crystal & system & theory & remark & result \\
\hline
formation of C* and H* from surface-bound CH on the (211) facet of Rh with preadsorbed C at an areal density of 5.6 nm⁻² & in-plane cell area 1.07 nm² & rev-vdW-DF2 & this method missed its lab check on clean surfaces' barriers; the layer has a lower arrangement that the search missed; the surface itself rearranges; counts from the reactant's rearranged layer & energy of the transition state less that on the clean surface, both relative to the gas 0.68 eV \\
O-vacancy defect near the interface between Al$_2$O$_3$ and In$_{0.5}$Ga$_{0.5}$As(110) & 2.5 Å into the amorphous Al2O3 from interface 2, the lower (110) face of In0.5Ga0.5As against Al2O3, at a site bonded to 3 Al & HSE06 & one site in one model & net spin moment (charge state +1) 1 μB; shortest distance across the vacancy, Al-Al (charge state +1) 3.80 Å; largest Hirshfeld spin of one atom, on Al (charge state +1) 0.52 μB \\
Mg-decorated (21$\bar{3}$1) twin boundary in hcp Ru & solute concentration at the boundary of 1 atom/0.93 nm² & r²SCAN & not checked against measurements; the host has moments that may be an artifact & free-surface segregation energy from a substitutional site in bulk Ru (negative if bound) (solute at its most stable site on either fracture surface) -2.44 eV \\
α-Al$_2$O$_3$ & Ca–Cu defect pair ($\mathrm{Ca_{Al}}$–$\mathrm{Cu_{i}}$), charge +2, spin 1, about C1 symmetry, nucleus: Cu with 6 O at 1.87 to 1.92 Å and 1 Al at 2.27 Å, part of the defect and with the most spin & r2SCAN on HSE06 geometries & transition-metal guests' couplings missed their lab check; much of the isotropic part may be the PAW potential's error; the orbital term is left out, and may be large & isotropic ⁶³Cu hyperfine coupling a -248 MHz \\
2H-WS$_2$ & N incorporated on the S sublattice (NS), spin-polarized, total moment 1 μB at charge state 0 and 0 μB at charge state -1 & r²SCAN & depends on the cell's size; such values missed their lab check & relaxation energy (charge 0, from the geometry of charge -1) 0.01 eV; Huang Rhys factor (charge 0, from the geometry of charge -1) 0.54; effective phonon energy (charge 0, along the 0/-1 configuration coordinate) 23 meV; relaxation energy (charge -1, from the geometry of charge 0) 0.01 eV; Huang Rhys factor (charge -1, from the geometry of charge 0) 0.54; effective phonon energy (charge -1, along the 0/-1 configuration coordinate) 24 meV \\
wurtzite GaN & Ge–Li defect pair (GeGa–LiGa), charge +1, spin 1, about C1 symmetry, nucleus: Ga with 4 N at 1.92 to 1.96 Å, 1.94 Å from the atom with the most spin & DD-PBE0 on HSE06 geometries & - & quadrupole coupling eQVzz/h of ⁶⁹Ga -13.1 MHz; net spin on the atom (in its Voronoi cell) -0.005 electrons \\
a bilayer of GaSe-type Ga2SeTe (Se-Ga-Ga-Te from the bottom) on GaSe-type Ga2SeTe (Te-Ga-Ga-Se from the bottom) in AbbA BccB stacking & sites lettered from the bottom, anions in capitals & optB86b-vdW & not checked against measurements; sensitive to the choice of valence shells & interlayer spacing between the facing atomic planes 3.133 Å \\
additional N atom in a-Ti$_{35}$Si$_{22}$N$_{43}$ & in one cell, at the highest saddle of the easiest endless path, with nearby atoms Si 1.81, Ti 1.93, Ti 1.95, Si 1.98 Å away & r²SCAN & a learned potential made the glass; no mode is imaginary here, as the unstable one also moves the host & vibrational frequency of N in the fixed host (lowest of three modes) 45 cm⁻¹; vibrational frequency of N in the fixed host (middle of three modes) 556 cm⁻¹; vibrational frequency of N in the fixed host (highest of three modes) 690 cm⁻¹ \\